When gaseous V(OMe)3 (name: trimethoxovanadium) is calculated with ωB97M-V//ωB97X-D3(BJ) (remark: not checked against measurements; unsure, as CCSD(T) disagrees), the vertical IP is 7.60 eV and the adiabatic ionisation energy is 6.75 eV.
When the C penetration TS at RuAl(110) (Al/Ru-terminated) (between the most favorable on-surface site and the most favorable site in the first 2.15 Å below the surface, 1.3 C atoms/nm²) is calculated with rev-vdW-DF2, the Δz of C from the topmost clean-surface atoms (positive outward) is -0.52 Å, the shortest d(C–Ru) is 1.90 Å, the shortest d(C–Al) is 1.99 Å and the net Bader charge of C is -1.16 e.
When a defect pair of aluminum at the zirconium position and tungsten at the hafnium position in ordered Hf0.5Zr0.5O2 (#7) (polar orthorhombic phase, Hf and Zr in alternate (001) planes, charge -2, spin 3/2, about C1 symmetry, nucleus: Zr with 7 O at 2.05 to 2.24 Å, 3.42 Å from the atom with the most spin) is calculated with HSE06 (remark: hardly checked against measurements for such a metal; the isotropic part is numerically unsure by about 3 MHz; the isotropic part lacks core polarization), the ⁹¹Zr Fermi contact term A_iso is -5.68 MHz.
When N on Sb's site in GaAlSb2 (P-4m2) (an ordered alloy) is calculated with DD-RSH-CAM (remark: spin-orbit coupling matters here, and is left out; a charge may not be stable), the (0/-) defect level above the top of the valence band is 1.04 eV, the (0/-) defect level below the bottom of the conduction band is 0.12 eV, the (-/2-) defect level above the top of the valence band is 1.12 eV and the (-/2-) defect level below the bottom of the conduction band is 0.04 eV.
When GaAlAs2 (P-4m2) with Zn on 3.12% of the Ga sites (3.4×10²⁰ cm⁻³) (ordered alloy, periodic array of neutral dopants, at the undoped r2SCAN lattice, no spin-orbit coupling) is calculated with LAK on r2SCAN geometries (remark: the same calculation in HSE06 missed its lab check), the rigid-band optical effective mass of the undoped host along the c axis at the same hole density is 0.482 mₑ and the optical (conductivity) effective mass of holes normal to the c axis (undoped host, RBA, same carrier density) is 0.484 mₑ.
When single-layer NbOI2 with the NbOI2 structure (with -1% biaxial strain applied, after relaxing an initially polar structure) is calculated with r2SCAN (remark: the same calculation in r2SCAN+rVV10 missed its lab check), the metal off-center displacement along the metal–oxygen chain axis is 0.089 Å.
We ran DD-PBE0 on the F dopant at the O site of amorphous In-Zn-O with cation ratio In:Zn = 1:5 (O site originally coordinated by four Zn atoms at 1.96, 1.99, 2.01 and 2.09 Å) (remark: a learned potential made the glass; not checked against measurements; one site in one model; one of its charges may have a lower form; includes a lasting rearrangement of the glass) and found that its (+/-) defect level below the bottom of the conduction band is -1.04 eV.
We ran r2SCAN with HSE06 band edges on ruthenium at the aluminum position in ordered In0.5Al0.5P (#115) (dopant-favourable growth limit, (Δμ_Ru, Δμ_Al) = (-0.72, -0.82) eV with respect to the elements) (remark: not checked against measurements) and found that its E_f(q = +3, EF = E_VBM) is 2.13 eV, its E_f(q = +2, EF = E_VBM) is 1.58 eV, its E_f(q = +1, EF = E_VBM) is 1.49 eV, its E_f(q = 0, EF = E_VBM) is 2.38 eV, its E_f(q = -1, EF = E_VBM) is 3.83 eV and its E_f(q = -2, EF = E_VBM) is 6.00 eV.
We ran r2SCAN on sphalerite-type ZnO with Ti occupying 4.17% of the cation sublattice and compensating vacancies occupying 4.17% of it (relaxed lattice parameters and positions (zero stress), one Zn44Ti2O48 SQS, no configurational averaging) (remark: not checked against measurements) and found that its ΔE relative to wurtzite is 20.0 meV per formula unit.
When a defect pair of iron at the gallium position and beryllium in an interstitial position in gallium nitride (GaN) (charge +2, spin 5/2, about Cs symmetry, nucleus: N with 3 Ga at 1.94 to 1.96 Å and 1 Fe at 1.96 Å, 1.96 Å from the atom with the most spin) is calculated with PBEsol on HSE06 geometries, the isotropic ¹⁴N hfcc is 4.62 MHz, the ¹⁴N anisotropic hyperfine constant b (A∥ = a + 2b) is 0.89 MHz, the ¹⁴N nuclear quadrupole coupling constant is -0.58 MHz and the spin-up minus spin-down electron count in the atom's Voronoi cell is 0.218 electrons.
We ran r2SCAN on a defect pair of barium at the hafnium position and the oxygen vacancy in baddeleyite-type HfO2 (O site with Hf coordination number 3 and average bond distance 2.08 Å, supercell moment 0 μB for charge 0, 1 μB for charge -1) (remark: the host also self-traps holes; such values missed their lab check) and found that its full width at half maximum of the emission band at 0 K for hole capture at charge -1 is 0.49 eV.
When a free-standing (101) film of 6 cation layers cut from tetragonal (P42/nmc) ZrO2 (indexed on a 3.6 × 3.6 × 5.2 Å cell, bare, doped with 1 Al for Zr and 1 F for O per 45 Å² cell, dopants in the second cation layer) is calculated with r2SCAN+rVV10 (remark: not checked against measurements), the min. Al–F dist. is 1.83 Å and the average change in bond vectors far from the dopants is 0.03 Å.
We ran HSE06 on r2SCAN geometries on a Ga atom (bonded to 4 O; 3.76 Å from the defect) at interstitial H (charge -1; as H on metal; nearest metals Ga at 1.6 Å, Zn at 2.0 Å, Ga at 3.1 Å, Zn at 3.1 Å and Zn at 3.2 Å) in gallium zinc oxide (amorphous, 5 Ga per 1 Zn) (remark: such values missed their lab check; a learned potential made the glass; usually not the lowest form at this charge; includes a lasting rearrangement of the glass) and found that its ⁷¹Ga quadrupole coupling constant (C_Q) is -31.2 MHz.
When a Zn atom (bonded to 4 O; 2.40 Å from the defect) at interstitial H (charge +1; as a hydroxyl; nearest metals Zn at 2.4 Å, In at 2.5 Å, Zn at 2.5 Å, In at 2.6 Å and Zn at 3.0 Å) in indium zinc oxide (amorphous, 1 In per 3 Zn) is calculated with HSE06 on r2SCAN geometries (remark: such values missed their lab check; a learned potential made the glass), the ⁶⁷Zn quadrupolar coupling constant C_Q is -30.9 MHz.
When an isolated Ni adatom at the B-type step (triangular microfacet) on Os(0001) is calculated with transition-state theory on RPBE with r2SCAN+rVV10's prefactor (remark: the same calculation in r2SCAN+rVV10 missed its lab check on barriers), the adatom jump rate per path on the terrace at 25 °C is 1.6e+07 s⁻¹, the adatom jump rate per path on the terrace at 100 °C is 1.9e+08 s⁻¹, the adatom jump rate per path on the terrace at 250 °C is 3.2e+09 s⁻¹ and the adatom jump rate per path on the terrace at 400 °C is 1.5e+10 s⁻¹.
When a surface Al atom (bonded to 3 N; 2.8 Å below the adsorbate-free surface's top heavy atom) beside intact adsorbed BF3 on clean AlN(10-10) (surface concentration Γ = 1.08 nm⁻²) is calculated with r2SCAN ΔSCF on r2SCAN+rVV10 geometries (remark: its lab check passed, but had no case like this; at best metastable, as a reacted form is lower; a bond of the surface opens), the Al 2p3/2 chemical shift referenced to the substrate's own Al 2p3/2 line is 1.06 eV, the ΔBE_initial(Al 2p3/2) vs. substrate peak is 1.06 eV and the final-state contribution to the Al 2p3/2 core-level shift relative to the substrate peak is 0.00 eV.
We ran r2SCAN+rVV10 on one triplet O2 molecule in ZrO2 glass (at one cell's bottleneck, in a ring of 4 Zr and 4 O atoms, centred 1.69 Å from the nearest atom of the undisturbed glass, closest contact O to O 2.18 Å, at the transition state) (remark: a learned potential made the glass; bonds of the glass change; the search can miss sites where the gas takes an electron or reacts; for the intact gas, which may also react with the glass; the gas is partly an ion, which semilocal DFT favours; some of the gas's spin passes to the glass; a lower path may be missing) and found that its QTAIM charge of the molecule is -0.66 e, its molecular spin moment ratio μ_mol/μ_free is 0.62, its length of the intramolecular bond (r_intra) is 1.326 Å, its maximum host-atom displacement is 0.93 Å and its strain energy of the glass network is 2.13 eV.
When the band of the antisymmetric W-F stretch of F bonded to Ru and W (one mode per cell) at the reacting site before the step WF4* → WF3* + F* (earlier: WF6 dissociates at its bond to F, then the fragment gives F to the face) on clean Ru(0001) (simulation cell of 1.0 nm²) is calculated with rev-vdW-DF2, the average bond length for the stretching mode is 1.953 Å.
We ran PBEsol on the band of the O-H stretch of hydrogen-bonded OH bonded to Al and Si (one mode per cell) at the reacting site after the step O-SiMe3* + AlCl3 → O-AlCl2* + SiMe3Cl (earlier: SiMe3(NMe2) binds at O-H and loses NMe2 as HNMe2) on α-cristobalite SiO2(101) slab bearing 4.9 single silanols (≡Si-OH) per square nanometer of surface (simulation cell of 1.6 nm²) (remark: not checked against measurements; the product may have lower forms; rough, from few k-points) and found that its in-plane infrared intensity Ix + Iy per cell is 1700 km/mol.
We ran binary-encounter-Bethe (BEB) theory on G0W0 levels//ωB97X-D3(BJ) on gaseous CrS (name: chromium monosulfide) (remark: not checked against measurements; spin-contaminated) and found that its electron-impact TICS at 50 eV is 9.17 Å², its electron-impact TICS at 70 eV is 9.31 Å², its electron-impact TICS at 100 eV is 8.89 Å², its electron-impact TICS at 200 eV is 7.05 Å², its electron-impact TICS at 500 eV is 4.21 Å² and its electron-impact TICS at 1000 eV is 2.58 Å².
When a Ga atom (bonded to 4 O; 3.05 Å from the defect) at an O vacancy with one H 4.3 Å away (charge +1; as H on metal; the missing O was bonded to 3 Ga and 1 Zn; the metals nearest to the vacant site are Ga at 2.1 Å, Zn at 2.2 Å, Ga at 2.4 Å, Ga at 2.5 Å and Ga at 3.1 Å) in reduced-density amorphous InGaZnO4 (ρ = 5.53 g cm⁻³) is calculated with LAK on r2SCAN geometries (remark: such values missed their lab check; a learned potential made the glass; the structure isn't a minimum in HSE06), the ⁷¹Ga quadrupole coupling constant (C_Q) is 14.8 MHz.
When the transition state in the aqueous oxidation of the Ge-H bond of Ge(SiH3)3-H (a cluster model of SiGe) by H2O2 with NH3 (3 further explicit waters, etchant at 1 mol/L, its parts already together, one-step oxidation; at this point: Ge-O forms, H-O forms, Ge-H breaks, O-O breaks and H transfer) is calculated with B3LYP-D4/C-PCM, the Ge–H_LG distance (LG: leaving group) is 1.661 Å, the imaginary frequency magnitude is 751 cm^-1, the Ge-O distance (forming bond) is 2.859 Å and the angle of the bond being formed to the leaving-group bond is 13 °.
We ran harmonic transition-state theory on RPBE//rev-vdW-DF2 on the reaction Pt(CH3)(Cp)* → Pt(CH3)* + (Cp)* on Pt(111) (remark: the saddle has no imaginary mode on a rigid slab) and found that its log10 of the site-normalized backward rate constant in s⁻¹ at unit coverages, 300 °C is 8.4.
We ran PBEsol on HSE06 geometries on an O vacancy with added 2 H (charge +2; 1.4 Å into the amorphous HfO2 from the interface; nearest its centre are Hf at 1.8 Å, O at 2.0 Å and Si at 2.1 Å) in a stack of HfO2/Si(001) (remark: atoms' shifts narrowly missed their lab check; one small model of the interface; the passivant doesn't stay bonded at the defect) and found that its change in initial-state Hf 4f binding energy caused by the defect at one atom 1.8 Å from its centre is 0.77 eV, its change in initial-state O 1s binding energy caused by the defect at one atom 2.0 Å from its centre is 0.60 eV, its change in initial-state Si 2p binding energy caused by the defect at one atom 2.1 Å from its centre is -0.04 eV, its change in initial-state O 1s binding energy caused by the defect at one atom 2.1 Å from its centre is 1.71 eV, its change in initial-state O 1s binding energy caused by the defect at one atom 2.2 Å from its centre is 1.65 eV and its change in initial-state Si 2p binding energy caused by the defect at one atom 2.2 Å from its centre is -0.13 eV.
We ran r2SCAN-D4//ωB97X-D3(BJ) on the gas-phase ion-pair formation e⁻ + PMe2(NiPr2) → PMe2⁻ + NiPr2⁺ (rearranged) + e⁻ (remark: not checked against measurements) and found that its thermochemical threshold Eth(0 K) is 6.85 eV.
When an Rh atom dissolved interstitially in amorphous Zn2SiO4 (q = +1, EF = Eg/2 above the VBM, average of the lowest-energy sites of all cells) is calculated with r2SCAN (remark: not checked against measurements; a learned potential made the glass), the solution energy relative to bulk Rh is 1.63 eV and the solution energy relative to a free rhodium atom is -3.77 eV.
When Ge on Si's site next to S on C's site in 4H-SiC (P63mc) (on the hexagonal site of C and the hexagonal site of Si, net spin 1 μB at charge +1 and 0 μB at charge 0) is calculated with HSE06 (remark: the pair isn't bound at some charges; such barriers missed their lab check, and real ones can be far lower), the electron capture barrier from Marcus theory (initial charge state +1) is 0.00 eV and the ΔEb for hole capture, q = 0 (classical, from potential energy curves along the configuration coordinate) is 2.26 eV.
We ran ωB97M-V//ωB97X-D3(BJ) on the product complex of the gas-phase protolysis Ru(C2H5)Cp(CO)2 + PH3 → Ru(C2H5)(PH2)(CO)2 + CpH (in the singlet electronic state) (remark: not checked against measurements) and found that its ΔH(298 K) relative to separated reactants is 83.6 kJ mol⁻¹.
We ran r2SCAN on a Ga DB (As_2O back-bonded) near Al2O3/In0.5Ga0.5As(001) with cation termination (0.5 Å into the In0.5Ga0.5As from interface 2, the lower cation-terminated (001) face of In0.5Ga0.5As against Al2O3, total charge 0, reaction: among the atoms of Ga-H + H′2, a step that breaks In-H and H-H and forms Ga-H, In-O and H-H) (remark: one path at one site in one model; a more direct path may be much lower; not checked against measurements) and found that its energy of the activated complex (ref. charge-neutral passivated site alone and free H2) is 0.90 eV.
We ran HSE06 on r2SCAN geometries on an O atom (bonded to 2 In and 1 Ga; 2.43 Å from the defect) at interstitial H (charge -1; as H on metal; nearest metals In at 1.8 Å, Ga at 1.9 Å, In at 2.5 Å, Zn at 2.6 Å and In at 3.2 Å) in amorphous oxide with a metal composition of In:Ga:Zn = 2:3:1 (remark: such values missed their lab check; a learned potential made the glass; usually not the lowest form at this charge) and found that its ¹⁷O C_Q is 5.14 MHz.
We ran DD-r2SCAN on a defect pair of hafnium at the yttrium position and a native oxygen interstitial in bixbyite O3Y2 (most favourable atomic arrangement for each defect charge) (remark: the supercell may bias an open shell's anisotropy; unreliable, as a carrier is only weakly bound; not checked against measurements) and found that its lowest (most negative or least positive) strain derivative of the formation energy among defect orientations, (001) biaxial tension, charge state -2, Fermi level at the valence band maximum is -36 meV/%, its largest (most positive) strain derivative of the formation energy among defect orientations, (001) biaxial tension, charge state -2, Fermi level at the valence band maximum is -32 meV/%, its strain derivative of the defect formation energy for uniaxial stress along [110] (tensile strain positive), charge state -2, EF at the VBM, minimum over defect orientations is -32 meV/% and its max. dE_f/dε over orientations (uniaxial stress ∥ [110], tensile ε > 0, q = -2, EF = E_VBM) is 3 meV/%.
When the reaction Si-O + NH3 → Si-NH2 + H-O of one molecule with one Si-O bond in ZrSiO4 glass (transition state for attack on a representative 1.64 Å Si–O bond, attacked Si coordinated by 4 O, leaving O by 2 Si at 120° to that bond) is calculated with r2SCAN+rVV10 (remark: a learned potential made the glass; other bonds change too; the highest of 2 saddles), the Bader atomic charge Q of the attacked silicon centre is 3.22 e, the Bader charge of the leaving oxygen is -1.53 e, the Bader charge on the N atom of the molecule is -1.55 e and the transferred-H Bader charge is 0.66 e.